Q: What does GGA-PBEsol give for ZrSiC2 [P63mc] (remark: doubtful: it includes the strain energy of another functional's geometry)?
A: The energy of formation is 0.03 eV per atom.

Task: estimate the GGA-PBEsol result for La4Y2O9 (lanthanum yttrium oxide) [R3].
Answer: energy of formation -3.49 eV per atom